Computed values

DFT (r2SCAN) run on TlMg₃Zn₈Te₁₂(100) surface [P1] finished: surface energy = 0.34 J/m2
DFT (r2SCAN) run on Nb₄CS₄(110) surface [I4/mcm] finished: surface energy = 0.01 J/m2
DFT (r2SCAN) run on Zr₄Mn₃Fe₃Si₂(101̄3) surface [P6̄m2] finished: surface energy = 2.16 J/m2
DFT (LDA) run on MoB₄(101̄7) surface [R3̄m] finished: surface energy = 2.95 J/m2
DFT (r2SCAN) run on LaY₃N₄(010) surface [Pmn2₁] finished: surface energy = 0.99 J/m2
DFT (r2SCAN) run on ordered Ga₀.₇₅Al₁.₂₅O₃(21̄1̄3) surface [R3] finished: surface energy = 1.94 J/m2
DFT (r2SCAN) run on LiBaCuS2 [Fddd], (103) surface finished: surface energy = 0.47 J/m2
DFT (r2SCAN) run on Zn₇Ge(SH)₈Cl₈(011̄) surface [P1] (remark: may be polar) finished: surface energy = 0.27 J/m2
r2SCAN+rVV10 run on Cs₂Au(112̄0) surface [P6₃/mmc] finished: surface energy = 0.05 J/m2
DFT (r2SCAN) run on TaInAl2 [I4/mmm], (110) surface finished: surface energy = 1.40 J/m2
DFT-PBEsol run on Pt₁₄CuGe(022̄1) surface [R3m] finished: surface energy = 1.87 J/m2
DFT (r2SCAN) run on LuScZrWRu₄(112̄0) surface [R3m] finished: surface energy = 2.24 J/m2
DFT (r2SCAN) run on TaW2Pt2 [P4/mmm], (001) surface finished: surface energy = 2.26 J/m2
DFT (r2SCAN) run on Na₂W₂O₇(011) surface [Cmce] finished: surface energy = 0.50 J/m2
DFT (r2SCAN) run on W₄CoB₄(112̄) surface [C2/m], non-spin-polarized finished: surface energy = 3.07 J/m2
DFT (r2SCAN) run on Ga2S3 [C2221], (111) surface finished: surface energy = 0.41 J/m2
DFT (r2SCAN) run on ZrPdAu₂(101) surface [Pmmn] finished: surface energy = 1.46 J/m2
DFT (r2SCAN) run on LaAl₃C₃(101̄0) surface [P6₃/mmc] finished: surface energy = 1.36 J/m2
DFT (r2SCAN) run on SrLaRu₂O₆(001) surface [Pmn2₁] finished: surface energy = 1.31 J/m2
DFT (r2SCAN) run on Cs3K9B24O40Br4 [Cm], (021) surface finished: surface energy = 0.53 J/m2
r2SCAN+rVV10 run on Cs₂GeCl₄(111̄) surface [C2/m] finished: surface energy = 0.21 J/m2
DFT (r2SCAN) run on TiTa2Co2CuInSn2 [Imm2], (031) surface, no spin (remark: may be polar) finished: surface energy = 2.00 J/m2
r2SCAN+rVV10 run on half-Heusler ZrRuTe(331) surface (remark: may be polar) finished: surface energy = 1.82 J/m2
DFT (r2SCAN) run on HfTi₂Al(100) surface [I4/mmm] finished: surface energy = 1.93 J/m2
DFT (r2SCAN) run on SrAs(110) surface [Immm] finished: surface energy = 0.51 J/m2
DFT (r2SCAN) run on ordered In₁.₅Ga₀.₅O₃(213̄4) surface [R3̄] finished: surface energy = 1.31 J/m2
DFT (r2SCAN) run on Sc4Hf3ZrFe16 [R3m], (10-11) surface finished: surface energy = 2.35 J/m2
DFT (r2SCAN) run on Zn₃BeSe₄(100) surface [P4̄3m] finished: surface energy = 0.66 J/m2
DFT (r2SCAN) run on Cd₂Cr₃IrS₈(111) surface [P4₃32] (remark: may be polar) finished: surface energy = 1.07 J/m2
DFT (r2SCAN) run on Ni₂TlPb₂Bi₄(013) surface [Pmn2₁], non-spin-polarized finished: surface energy = 0.16 J/m2
DFT (r2SCAN) run on MgZn2Se3 [Cmc21], (110) surface finished: surface energy = 0.40 J/m2
DFT (r2SCAN) run on Mg₂CuZn₃(101̄2) surface [P6₃/mmc] finished: surface energy = 1.24 J/m2